First-principles data

At the a search for surface states (r2SCAN) level, TiMgN2 in No. 166 shows a calculated surface electronic gap from a semilocal exchange-correlation functional of 0.67 eV. At the DFT (r2SCAN) level, BiCa2Na3O6 in No. 70 shows a shear modulus G of 53 GPa and a modulus of elasticity of 132 GPa. According to r2SCAN+rVV10, Bi4Se3S3 in No. 26 has a shear modulus G of 17 GPa and a modulus of elasticity of 44 GPa. According to r2SCAN+rVV10, Al2Ca5Sb6 in No. 55 has a formation enthalpy of -0.95 eV/atom. At the DFT (r2SCAN) level, dilute-limit In incorporation in Mo2V2C3 in No. 12 shows a Mo-site substitutional solution enthalpy of In of 2.80 eV, a ΔH_sol(In on Mo site) at saturation of 2.86 eV and a change in supercell volume on replacing one molybdenum atom with indium of 4.7 Å³. At the hybrid DFT (HSE06) level, Zn2AgBO4 in No. 121 shows a calculated electronic band gap of 2.12 eV. According to DFT (r2SCAN), the (203) surface of TaVW in P4/nmm has a surface energy of 2.95 J m⁻². According to DFT (r2SCAN), ZnCd3S4 in No. 215 has a magnetization M of 0.00 μB/atom.